Formula & Symmetry & System & Theory & Result & measured \\
\hline
MoAu4 & I4/m & - & r2SCAN meta-GGA & a 6.430 Å; c lattice constant 4.125 Å; density ρ 17.21 g/cm3; average nearest-neighbour interatomic distance 2.843 Å; average distance d$_{avg}$ from Mo to the 12 nearest atoms 2.876 Å & - \\
YClBr2 & C2/m & Te substituting for Br, 1 in 16 & r²SCAN+D3(BJ) & a 7.127 Å; cell length b 11.99 Å; c lattice constant 6.780 Å; ⟨d⟩ from the doped site to its 2 NNs 3.060 Å; lattice volume change on a per-atom basis 0.736 % & - \\
rhombohedral BSiPN$_{4}$ & R3, no. 146 & - & HSE06 hybrid DFT & a 4.572 Å; c lattice constant 13.55 Å & - \\
tetragonal MnMgP & P4/nmm, no. 129 & Sn$_{\mathrm{Mg}}$ defect, substitution level 1/8 & r2SCAN meta-GGA & a 3.777 Å; c lattice constant 6.377 Å; ⟨d⟩ from the doped site to its 9 NNs 2.862 Å; lattice volume change on a per-atom basis 4.471 % & - \\
rhombohedral TiTl$_{2}$LiCl$_{6}$ & R$\bar{3}$, no. 148 & In$_{\mathrm{Tl}}$ defect, substitution level 1/8 & r2SCAN meta-GGA & a 7.039 Å; c lattice constant 17.07 Å; ⟨d⟩ from the doped site to its 12 NNs 3.503 Å; lattice volume change on a per-atom basis 0.209 % & - \\
orthorhombic strontium tin oxide & Imma, no. 74 & Ag$_{\mathrm{Sn}}$ defect, 25% Ag doping & r2SCAN meta-GGA & a 5.712 Å; cell length b 8.030 Å; c lattice constant 5.791 Å; ⟨d⟩ from the doped site to its 6 NNs 2.083 Å; lattice volume change on a per-atom basis 0.134 % & - \\
MAX-phase GaTi$_{2}$N & - & - & r2SCAN meta-GGA & a 2.997 Å; c lattice constant 13.25 Å & a = 3.003 Å (hexagonal) \\
monoclinic GeSiN$_{2}$O & Cc, no. 9 & - & r2SCAN meta-GGA & a 9.125 Å; cell length b 5.632 Å; c lattice constant 4.985 Å; angle β between the conventional lattice vectors a and c 90.76 ° & - \\
tetragonal Al$_{5}$Ir$_{4}$Nb & P4/mmm, no. 123 & - & r2SCAN meta-GGA & a 2.961 Å; c lattice constant 16.03 Å & - \\
Ga2Al4AsSb5 & C2 & - & r2SCAN meta-GGA & a 6.084 Å; cell length b 18.23 Å; c lattice constant 6.086 Å & - \\
orthorhombic ZrSc$_{2}$BaO$_{6}$ & Pmn2$_{1}$, no. 31 & - & r2SCAN meta-GGA & a 7.959 Å; cell length b 5.817 Å; c lattice constant 5.588 Å & - \\
hexagonal SnNi$_{2}$ & P6$_{3}$/mmc, no. 194 & - & r2SCAN meta-GGA & a 4.245 Å; c lattice constant 5.225 Å; density ρ 9.613 g/cm3; average nearest-neighbour interatomic distance 2.505 Å; shortest interatomic distance 2.451 Å & - \\